We ran r²SCAN+rVV10 on one triplet O2 molecule in SiO2 (amorphous, low density) (min.-energy site, 1 cell, d(center–nearest atom) = 3.03 Å in pristine glass, min. contact d(O···O) = 3.07 Å) (remark: not checked against measurements; the glass is a bond-switching model; the search can miss sites where the gas takes an electron or reacts) and found that its energy of solution from the gas phase (negative if energetically favourable) is -0.29 eV and its zero-point vibrational energy (ZPVE) correction to the solution energy is 0.02 eV. We ran harmonic transition-state theory on optB88-vdW//rev-vdW-DF2 on loss of one Br atom from adsorbed SiHBr to the surface, forming SiH* and Br*, on Si-terminated MoSi2(112) in the tetragonal phase (remark: the same calculation in rev-vdW-DF2 missed its lab check on barriers; the surface itself rearranges) and found that its log10 of the site-normalized backward rate constant in s⁻¹ at unit coverages, 300 °C is 8.4.